Hf2RhAu3 (space group P4mm) | hybrid DFT (HSE06) | average volume per atom: 17.8 Å^3/atom
HgSiF6 (space group R-3) | DFT (r2SCAN) | elastic stiffness coefficient c13: 25.72 GPa | elastic stiffness coefficient c33: 65.43 GPa | elastic stiffness coefficient c44: 27.00 GPa | Poisson's ratio (Voigt–Reuss–Hill average): 0.293 | polycrystalline longitudinal sound velocity: 3.037 km s⁻¹ | speed of sound (shear waves, polycrystal): 1.643 km s⁻¹